Q: What does HSE06 ΔSCF on r2SCAN+rVV10 geometries give for an O atom (in HMnO; bonded to H and Mn; accepting an H bond from O) of the adsorbed product of the step O-Mn(EtCp)* + H2O → O-Mn(OH)* + EtCpH (earlier: Mn(EtCp)2 binds at O-H and loses EtCp as EtCpH) on (101)-oriented α-cristobalite SiO₂ with a single-silanol surface concentration of 4.9 × 10¹⁴ cm⁻² (surface coverage 0.61 nm⁻²) (remark: not checked against measurements; the product may have lower forms)?
A: The O 1s core-level shift with respect to O bound to 2 H atoms in gaseous H₂O is -2.36 eV.

Q: What does HSE06 ΔSCF give for an O atom (bonded to 3 Al at 1.80 to 2.01 Å; 5.1 Å from the defect's centre; 3.2 Å into the amorphous Al2O3 from the interface) at an O vacancy (charge +2; 1.2 Å into the amorphous Al2O3 from the interface) in a stack of amorphous Al₂O₃/amorphous InGa₃Zn₂O₈ heterostructure (remark: atoms' shifts narrowly missed their lab check; one small model of the interface; includes a wider rearrangement of the stack; atoms move off their sites)?
A: The O 1s binding energy shift with respect to the same atom without the defect is 0.98 eV.

Q: What does LAK ΔSCF on r2SCAN geometries give for an O atom (neighbours Ga at 1.82 Å (which has 4 O), Ga at 1.94 Å (5 O), Ga at 1.96 Å (5 O); 2.17 Å from the defect) at an O vacancy (charge +2; the missing O was bonded to 2 In and 1 Ga; nearest metals Ga at 2.1 Å, In at 2.2 Å, In at 2.4 Å, Ga at 2.9 Å and Ga at 3.4 Å) in amorphous indium gallium oxide with an atomic In:Ga ratio of 1:2 (remark: not checked against measurements; a learned potential made the glass; without the cell's charged background, about 0.2 eV higher per unit of positive charge)?
A: The O 1s XPS binding energy shift vs. the mean over O atoms in the defect-free film is 0.30 eV.

Task: estimate the PBEsol ΔSCF on r2SCAN+rVV10 geometries result for an O atom (in HO2; bonded to H and O, and to In of the surface) of reacted H2O2 (split into HO2 (on In) and H (on O)) on clean (111) facet of bixbyite-structured In₂O₃ (surface coverage 0.56 nm⁻²) (remark: not checked against measurements; other products may be lower; less sure, as electrons probably drifted into a level that the hole pulls down).
Answer: O 1s binding energy shift relative to the O atom bonded to H and O in gas-phase H₂O₂ -1.78 eV

Q: What does PBEsol ΔSCF on HSE06 geometries give for an O atom (bonded to 3 Hf at 1.97 to 2.27 Å; 3.6 Å into the amorphous HfO2 from the SiO2/HfO2 interface nearest the channel's lower face) in a stack of HfO₂/SiO₂ on strained Si₀.₅Ge₀.₅(001) with the in-plane lattice constant of Si (remark: atoms' shifts narrowly missed their lab check; one small model of the interface; the alloy is an ordered stand-in; a final state kept from drawing electrons into an empty level; includes this model's interface dipole)?
A: The O 1s CLS (ref. mean BE inside a-SiO₂ on the upper channel surface) is -1.34 eV, the initial-state term of the O 1s XPS chemical shift, measured from the mean peak position within the amorphous SiO₂ layer on the upper channel surface is 0.00 eV and the final-state contribution to the O 1s core-level shift relative to the mean line inside the amorphous SiO₂ on the upper face of the channel is -1.34 eV.

Q: What does r2SCAN ΔSCF give for a Hf–H defect pair (Hf(Ga)–Hᵢ) in monoclinic Ga₂O₃ (charge 0, on the Ga site with 6 O at 1.94 to 2.07 Å, atom: O with 3 Ga at 1.87 to 1.88 Å, 2.3 Å from the defect) (remark: such values missed their lab check)?
A: The O 1s XPS chemical shift vs. the equivalent site in the defect-free crystal is -0.47 eV, the O 1s binding energy minus its site-averaged value in the defect-free lattice is -0.35 eV, the O 1s initial-state CLS vs. the equivalent site in defect-free bulk is -0.32 eV and the core-hole screening component of the oxygen 1s XPS chemical shift vs. the same crystallographic site in the defect-free crystal is -0.15 eV.

Task: estimate the HSE06 ΔSCF on r2SCAN geometries result for an O atom (neighbours Ga at 1.81 Å (which has 4 O), Zn at 2.01 Å (3 O), In at 2.43 Å (6 O), In at 2.51 Å (6 O); 3.15 Å from the defect) at an O vacancy (charge 0; the missing O was bonded to 3 In and 1 Zn; nearest metals In at 1.7 Å, Zn at 1.8 Å, In at 2.1 Å, In at 2.6 Å and Zn at 3.5 Å) in a-InGaZnO (In:Ga:Zn = 2:1:2) (remark: not checked against measurements; a learned potential made the glass).
Answer: O 1s XPS binding energy shift vs. the mean over O atoms in the defect-free film 0.17 eV

Q: What does PBEsol ΔSCF on HSE06 geometries give for an O atom (bonded to 2 Si at 1.65 to 1.66 Å with an angle of 147°; 2.5 Å from the defect's centre; 1.2 Å into the amorphous SiO2 from the interface) at a Si dangling bond (backed by two Si and one Ge, a model of the Pb1 centre) with added OH (charge 0; 0.2 Å into the amorphous SiO2 from the interface) in a stack of SiO₂/Si₀.₇₅Ge₀.₂₅(001) strained to Si (remark: atoms' shifts narrowly missed their lab check; one small model of the interface; the alloy is an ordered stand-in)?
A: The oxygen 1s binding energy minus its average over the interior of the amorphous SiO₂ lacking the defect is -0.25 eV, the O 1s binding energy shift due to initial-state effects, relative to the line averaged over the interior of the amorphous SiO₂ before the defect is introduced is 0.60 eV and the ΔBE(O 1s), final-state component, w.r.t. avg. BE inside defect-free a-SiO₂ is -0.85 eV.

Q: What does r2SCAN ΔSCF give for an O atom (neighbours Ga at 1.82 Å (which has 4 O), Zn at 1.95 Å (4 O), Zn at 1.96 Å (4 O)) in amorphous Ga-Zn oxide (Ga:Zn = 1:2) (defect-free, quenched sample 5) (remark: not checked against measurements; a learned potential made the glass)?
A: The O 1s XPS binding energy shift vs. the mean over O atoms in the defect-free film is 0.04 eV.

Task: estimate the HSE06 ΔSCF on r2SCAN+rVV10 geometries result for an O atom (bonded to H and C; donating an H bond to O) of intact adsorbed EtCOOH on ZrO₂(-111) (monoclinic, hydroxylated, bridging OH at 4.5 nm⁻²) (surface coverage 0.75 nm⁻²) (remark: not checked against measurements; at best metastable, as a reacted form is lower; a bond of the surface opens).
Answer: core-level O 1s binding-energy shift (relative to O bonded to H and C in gaseous EtCOOH) -2.54 eV

Task: estimate the PBEsol ΔSCF on r2SCAN geometries result for Ca on Al's site next to a vacancy of Al in alpha-Al2O3 (R-3c) (charge -2, atom: O with 1 O at 1.49 Å, 2 Al at 1.87 to 1.93 Å and 1 Ca at 2.16 Å, 1.8 Å from the defect) (remark: such values missed their lab check; less sure, as charge may have moved towards the hole).
Answer: O 1s XPS chemical shift relative to the defect-free host 1.11 eV

Q: What does r2SCAN ΔSCF give for an O atom (of a hydroxyl; neighbours Ga at 1.94 Å (which has 6 O), In at 2.09 Å (4 O); H at 1.002 Å; 1.0 Å from the defect) at interstitial H (charge -1; as a hydroxyl; nearest metals Ga at 2.3 Å, In at 2.6 Å, In at 2.7 Å, Ga at 2.7 Å and Ga at 2.7 Å) in amorphous In-Ga oxide (In:Ga = 1:1) (remark: a learned potential made the glass; metals trap two of the electrons, and in HSE06 such forms are almost never as stable as charge +1; includes a lasting rearrangement of the glass; without the cell's charged background, about 0.2 eV higher per unit of positive charge)?
A: The O 1s XPS binding energy shift vs. the mean over O atoms in the defect-free film is 0.34 eV.

Task: estimate the LAK ΔSCF on r2SCAN geometries result for an O atom (neighbours Zn at 1.92 Å (which has 4 O), Ga at 1.94 Å (5 O), Zn at 1.96 Å (4 O), Zn at 2.09 Å (4 O)) in a-InGaZnO (In:Ga:Zn = 1:3:6) (quenched structure 7, no defects) (remark: not checked against measurements; a learned potential made the glass).
Answer: O 1s XPS binding energy shift vs. the mean over O atoms in the defect-free film -0.58 eV

Task: estimate the r2SCAN ΔSCF on HSE06 geometries result for an O atom (bonded to 1 C at 1.44 Å and 1 Si at 1.62 Å with an angle of 122°; 2.6 Å from the defect's centre; 1.0 Å into the amorphous SiO2 from the interface) at a Si dangling bond (backed by three C) (charge 0; spin moment 1 μB; 0.4 Å into the 4H-SiC from the interface) in a stack of SiO₂ film on (1-100)-oriented 4H-SiC (remark: atoms' shifts narrowly missed their lab check; one small model of the interface; the mean of any spin-split line).
Answer: O 1s binding energy shift with respect to the same atom without the defect -0.12 eV

Task: estimate the LAK ΔSCF on r2SCAN geometries result for an O atom (of a hydroxyl; neighbours Ga at 1.84 Å (which has 4 O), Ga at 1.95 Å (5 O); H at 0.977 Å; 0.98 Å from the defect) at interstitial H (charge +1; as a hydroxyl; nearest metals Ga at 2.4 Å, Ga at 2.4 Å, Ga at 2.8 Å, Zn at 2.9 Å and Ga at 3.0 Å) in amorphous Ga-Zn oxide (Ga:Zn = 5:1) (remark: a learned potential made the glass; without the cell's charged background, about 0.2 eV higher per unit of positive charge).
Answer: O 1s XPS binding energy shift vs. the mean over O atoms in the defect-free film 2.04 eV

Task: estimate the HSE06 ΔSCF on r2SCAN geometries result for Si on La's site next to interstitial H in hexagonal La2O3 (P-3m1) (charge 0, atom: O with 1 Si at 1.65 Å and 3 La at 2.67 to 2.75 Å, 1.6 Å from the defect) (remark: such values missed their lab check).
Answer: O 1s XPS chemical shift vs. the equivalent site in the defect-free crystal 1.21 eV and O 1s binding energy minus its site-averaged value in the defect-free lattice 1.34 eV

Task: estimate the RPBE ΔSCF on r2SCAN+rVV10 geometries result for an O atom (in C12H10Co2O6; bonded to C; one of 5 alike) of reacted dicobalt hexacarbonyl tert-butylacetylene (rearranged) on Mo(110), with half a layer of O in threefold hollows (2×1) (coverage 0.55 per nm²) (remark: not checked against measurements; other products may be lower).
Answer: ΔEB(O 1s) + Φ(adsorbate-free surface), relative to gaseous Co2(CO)6(HC≡CtBu), O bonded to C -2.01 eV

Q: What does PBEsol ΔSCF on r2SCAN geometries give for an O atom (bonded to 2 Al at 1.70 to 1.72 Å with an angle of 142°; 3.1 Å from the defect's centre; 2.7 Å into the amorphous Al2O3 from the electrode's outer plane) at Si on Mo's site (0.3 Å into the electrode from the electrode's outer plane) in a stack of amorphous Al₂O₃ capacitor with Mo(110) electrodes and 6.2 excess O atoms per nm² (remark: atoms' shifts narrowly missed their lab check; one small model of the interface; the stack has a lower, rebuilt form; the shift's zero is unsure by a few tenths of an eV)?
A: The O 1s core-level shift relative to the mean binding energy 3 to 5.5 Å from the metal in defect-free amorphous Al₂O₃ is -1.62 eV, the initial-state term of ΔEB(O 1s) relative to the mean EB at 3–5.5 Å from the metal in defect-free amorphous Al₂O₃ is -1.37 eV and the final-state relaxation contribution to the O 1s BE shift relative to the average for atoms 3 to 5.5 Å from the metal in pristine amorphous Al₂O₃ is -0.25 eV.

Task: estimate the LAK ΔSCF on r2SCAN geometries result for an O atom (neighbours Zn at 1.88 Å (which has 3 O), In at 2.18 Å (5 O), In at 2.29 Å (6 O), In at 2.36 Å (6 O); 2.85 Å from the defect) at an O vacancy (charge +2; the missing O was bonded to 2 In and 1 Zn; nearest metals In at 2.4 Å, Zn at 2.5 Å, In at 2.6 Å, In at 3.3 Å and In at 3.6 Å) in a-InGaZnO (In:Ga:Zn = 10:1:1) (remark: not checked against measurements; a learned potential made the glass; the structure isn't a minimum in HSE06; includes a lasting rearrangement of the glass; without the cell's charged background, about 0.2 eV higher per unit of positive charge).
Answer: O 1s XPS binding energy shift vs. the mean over O atoms in the defect-free film 0.30 eV

Task: estimate the PBEsol ΔSCF on HSE06 geometries result for an O atom (bonded to 1 Si at 1.60 Å and 2 Hf at 2.24 to 2.27 Å; 3.6 Å from the defect's centre; at the interface) at interstitial H (charge +1; 3.3 Å into the amorphous SiO2 from the interface) in a stack of monoclinic HfO2(001) on amorphous SiO2 (remark: atoms' shifts narrowly missed their lab check; one small model of the interface).
Answer: O 1s binding energy shift with respect to the same atom without the defect 0.78 eV, O 1s ΔBE, initial-state part (with defect minus without, same atom) 0.68 eV and final-state (screening) contribution to the O 1s binding energy shift relative to the same atom in the defect-free structure 0.10 eV

Q: What does HSE06 ΔSCF on r2SCAN geometries give for an O atom (neighbours Zn at 1.89 Å (which has 4 O), Zn at 1.95 Å (5 O), Zn at 2.05 Å (3 O), In at 2.11 Å (4 O); 2.52 Å from the defect) at an O vacancy holding one H (charge +1; as H on metal; the missing O was bonded to 2 In and 2 Zn; nearest metals Zn at 1.9 Å, In at 2.0 Å, Zn at 2.3 Å, In at 2.4 Å and Ga at 3.4 Å) in non-crystalline InGaZnO₄ formed by cooling at 3 kelvin per picosecond (remark: not checked against measurements; a learned potential made the glass; without the cell's charged background, about 0.2 eV higher per unit of positive charge)?
A: The O 1s XPS binding energy shift vs. the mean over O atoms in the defect-free film is 0.17 eV.

Q: What does LAK ΔSCF on r2SCAN geometries give for an O atom (of a hydroxyl; neighbours Zn at 2.01 Å (which has 4 O), Zn at 2.04 Å (4 O), Zn at 2.11 Å (4 O); H at 0.992 Å; 0.99 Å from the defect) at interstitial H (charge -1; as a hydroxyl; nearest metals Zn at 2.4 Å, Ga at 2.4 Å, Zn at 2.5 Å, Zn at 2.7 Å and Zn at 2.7 Å) in amorphous gallium zinc oxide with an atomic Ga:Zn ratio of 1:5 (remark: a learned potential made the glass; metals trap two of the electrons, and in HSE06 such forms are almost never as stable as charge +1; includes a lasting rearrangement of the glass; without the cell's charged background, about 0.2 eV higher per unit of positive charge)?
A: The O 1s XPS binding energy shift vs. the mean over O atoms in the defect-free film is 0.76 eV.

Task: estimate the r2SCAN ΔSCF result for an O atom (neighbours Ga at 1.88 Å (which has 5 O), Ga at 1.88 Å (4 O), In at 2.15 Å (6 O), Zn at 2.33 Å (5 O)) in a-InGaZnO (In:Ga:Zn = 2:3:1) (quenched structure 6, no defects) (remark: not checked against measurements; a learned potential made the glass).
Answer: O 1s XPS binding energy shift vs. the mean over O atoms in the defect-free film 0.66 eV

Q: What does r2SCAN ΔSCF give for a Sb–vacancy defect pair (Sb(Ge)–V(Ge)) in tetragonal GeO₂ (charge -3, atom: O with 1 Ge at 1.77 Å and 1 Sb at 1.86 Å, 1.9 Å from the defect) (remark: such values missed their lab check)?
A: The O 1s XPS chemical shift relative to the defect-free host is -2.10 eV, the O 1s initial-state CLS vs. defect-free bulk is -2.21 eV and the final-state relaxation contribution to the O 1s BE shift from the perfect-lattice value is 0.11 eV.

Q: What does HSE06 ΔSCF give for an O atom (bonded to 2 Si at 1.63 to 1.66 Å with an angle of 137°; 3.3 Å from the defect's centre; 0.8 Å into the amorphous SiO2 from the interface) at interstitial H (charge 0; spin moment 1 μB; 2.0 Å into the amorphous SiO2 from the interface) in a stack of SiO₂/Si(111) (remark: atoms' shifts narrowly missed their lab check; one small model of the interface; the mean of any spin-split line; a bond of the stack has broken)?
A: The oxygen 1s binding energy minus its average over the interior of the amorphous SiO₂ lacking the defect is -1.10 eV.

Q: What does r2SCAN ΔSCF give for an O atom (neighbours Ga at 1.85 Å (which has 4 O), Zn at 1.92 Å (5 O), In at 2.17 Å (6 O)) in a-InGaZnO (In:Ga:Zn = 4:1:1) (quenched structure 6, no defects) (remark: not checked against measurements; a learned potential made the glass)?
A: The O 1s XPS binding energy shift vs. the mean over O atoms in the defect-free film is 0.36 eV.

Q: What does HSE06 ΔSCF on r2SCAN geometries give for an O atom (neighbours In at 2.07 Å (which has 5 O), In at 2.10 Å (5 O), In at 2.13 Å (5 O); 2.63 Å from the defect) at an O vacancy (charge 0; the missing O was bonded to 3 In and 1 Zn; nearest metals In at 1.6 Å, In at 2.1 Å, In at 2.4 Å, Zn at 2.7 Å and In at 3.7 Å) in amorphous indium zinc oxide with an atomic In:Zn ratio of 2:1 (remark: not checked against measurements; a learned potential made the glass; it may ionize in a larger cell)?
A: The O 1s XPS binding energy shift vs. the mean over O atoms in the defect-free film is -0.20 eV.

Task: estimate the LAK ΔSCF on r2SCAN geometries result for an O atom (bonded to 1 Si at 1.66 Å and 3 Mo at 2.20 to 2.33 Å; 3.7 Å from the defect's centre; 1.7 Å into the amorphous SiO2 from the electrode's outer plane) at interstitial C (0.3 Å outside the electrode's outer plane) in a stack of amorphous SiO2 between Mo(110) electrodes with 1.8 more O per nm² (remark: atoms' shifts narrowly missed their lab check; one small model of the interface; the stack has a lower, rebuilt form).
Answer: O 1s binding energy shift with respect to the same atom without the defect 0.74 eV

Q: What does HSE06 ΔSCF on r2SCAN geometries give for Sr incorporated on the Hf sublattice (Sr(Hf)) in HfZrO₄ (Pc) (polar orthorhombic phase, Hf and Zr in alternate (001) planes, charge 0, atom: O with 1 O at 1.49 Å, 1 Hf at 2.13 Å, 1 Zr at 2.19 Å and 1 Sr at 2.61 Å, 2.6 Å from the defect) (remark: such values missed their lab check)?
A: The O 1s XPS chemical shift vs. the equivalent site in the defect-free crystal is 3.38 eV and the O 1s binding energy minus its site-averaged value in the defect-free lattice is 3.14 eV.

Q: What does r2SCAN ΔSCF give for an O atom (neighbours In at 2.07 Å (which has 5 O), In at 2.16 Å (5 O), In at 2.17 Å (5 O), In at 2.30 Å (5 O)) in a-InGaZnO (In:Ga:Zn = 3:2:1) (quenched structure 6, no defects) (remark: not checked against measurements; a learned potential made the glass)?
A: The O 1s XPS binding energy shift vs. the mean over O atoms in the defect-free film is 0.09 eV.

Q: What does LAK ΔSCF on r2SCAN geometries give for an O atom (neighbours Zn at 1.89 Å (which has 4 O), In at 2.01 Å (5 O), In at 2.12 Å (6 O)) in a-InGaZnO (In:Ga:Zn = 1:4:1) (quenched structure 5, no defects) (remark: not checked against measurements; a learned potential made the glass)?
A: The O 1s XPS binding energy shift vs. the mean over O atoms in the defect-free film is -0.53 eV.

Task: estimate the LAK ΔSCF on r2SCAN geometries result for an O atom (neighbours Ga at 1.86 Å (which has 4 O), Zn at 1.95 Å (3 O), Zn at 2.10 Å (4 O), Zn at 2.13 Å (4 O); 2.48 Å from the defect) at an O vacancy holding one H (charge +1; as H on metal; the missing O was bonded to 2 Ga and 1 Zn; nearest metals Zn at 1.9 Å, Ga at 2.0 Å, Ga at 2.5 Å, Ga at 3.1 Å and Ga at 3.2 Å) in amorphous Ga-Zn oxide (Ga:Zn = 2:1) (remark: not checked against measurements; a learned potential made the glass; without the cell's charged background, about 0.2 eV higher per unit of positive charge).
Answer: O 1s XPS binding energy shift vs. the mean over O atoms in the defect-free film 0.54 eV